Computed values

1. Ta5Cu4Si4 [I4/m]: r²SCAN elastic modulus c11 334 GPa, elastic modulus c12 154 GPa, elastic modulus c13 147 GPa, elastic modulus c33 323 GPa, elastic modulus c44 142 GPa, elastic modulus c66 124 GPa
2. Na4P3 [Cmcm]: r²SCAN R at λ = 450 nm 24 %, R at λ = 550 nm 17 %, R at λ = 633 nm 17 %, R at λ = 650 nm 18 %
3. RhFe2Sc3Ge3 [Amm2]: r²SCAN atomic volume 16.2 A^3/atom
4. ZnMgCaSr [P4mm]: r²SCAN atomic volume 30.2 A^3/atom
5. Gd2C3O9 [I213]: HSE06 theoretical smallest direct gap 7.59 eV
6. Ga4PtRh [P4/mmm]: r²SCAN average Rh Bader charge -1.08 e, average Pt Bader charge -1.35 e, average Ga Bader charge 0.61 e
7. Al2ZnFeLa [P4/mmm]: r²SCAN net spin moment 0.00 μB per atom
8. C13H13F2IN2 [P-1]: r2SCAN+rVV10 theoretical VBM–CBM gap 3.38 eV
9. C15b Be5Au: r²SCAN per-atom electron population of the occupied Au(5d) states 9.3, occupied Au 5d band center relative to the Fermi level -7.05 eV
10. Ac3CeNa4S8 [R-3m]: r2SCAN+rVV10 electron effective mass m* 13.00 m0
11. MnYbGe [Pnma]: r²SCAN ħω_p (intraband, unscreened) 1.09 eV, smallest eigenvalue of the unscreened plasma frequency tensor 0.91 eV, lowest plasmon frequency 14.86 eV, solar absorptivity of the opaque material 54 %, daylight transmittance of a 10 nm film 27 %, width of the photon-energy range with hyperbolic dispersion 0.00 eV
12. Co2Zr2Y [I4/mmm]: r²SCAN density of states at the Fermi level 0.55 per eV per atom
13. AgLiP2 [Cc]: HSE06 theoretical VBM–CBM gap 0.52 eV
14. BiZnMg14 [P-6m2]: r²SCAN ħω_p 4.81 eV, RMS Fermi velocity 7.34 ×10⁵ m/s, λ × ρ0 16.5 ×10⁻¹⁶ Ω m², smallest principal plasma frequency 4.56 eV, highest plasma frequency ωp in any direction 5.27 eV, figure of merit ρλ along the optimal transport axis 14.4 ×10⁻¹⁶ Ω m²
15. Pm2CeTl3S6 [C2/m]: r2SCAN+rVV10 (remark: 4f levels left out) hull distance 0.0 meV/atom, ρ_calc 6.21 g cm⁻³, total magnetic moment without the Pm 4f contribution 1 μB per formula unit
16. NbYRa2O6 [Fm-3m]: HSE06 theoretical VBM–CBM gap 4.48 eV
17. Pu2S3O12 [C2/c]: r2SCAN+U per-atom electron population of the occupied O(2p) states 4.8, DOS-weighted average of E − E_VBM over occupied O 2p states -4.76 eV
18. Pu2CeRb3O9 [Cm]: r²SCAN electron effective mass m* 15.00 m0
19. Na2LiNpO4 [P2/m]: r²SCAN absolute local spin moment on Np including SOC 1.60 μ_B, total spin moment M_spin with spin–orbit coupling (SOC) 1.90 μB per formula unit
20. Sc3Ga4Al2 [C2/m]: r²SCAN ħω_p 3.41 eV, RMS Fermi velocity 4.61 ×10⁵ m/s, λ × ρ0 21.6 ×10⁻¹⁶ Ω m², smallest principal plasma frequency 3.24 eV, highest plasma frequency ωp in any direction 3.68 eV, figure of merit ρλ along the optimal transport axis 18.8 ×10⁻¹⁶ Ω m²
21. AlZrFe2 [Fm-3m]: r²SCAN Fe 3d PDOS at EF (states/eV/Fe atom) 1.46, Zr 4d PDOS at EF (states/eV/Zr atom) 0.51, Al 3p PDOS at EF (states/eV/Al atom) 0.19
22. NaLa2C3O9F [P-6m2]: r²SCAN average Bader volume of Na 8.0 Å^3, average Bader volume of La 17.4 Å^3, average Bader volume of C 3.2 Å^3, average Bader volume of O 14.1 Å^3, average Bader volume of F 14.8 Å^3
23. DyY3N4 [Pm-3m]: HSE06 (remark: 4f levels left out) theoretical VBM–CBM gap 1.03 eV
24. Np2CeK2S6 [C2/m]: r2SCAN+rVV10 absolute local spin moment on Ce including SOC 0.70 μ_B, absolute local spin moment on Np including SOC 3.28 μ_B, total spin moment M_spin with spin–orbit coupling (SOC) 7.72 μB per formula unit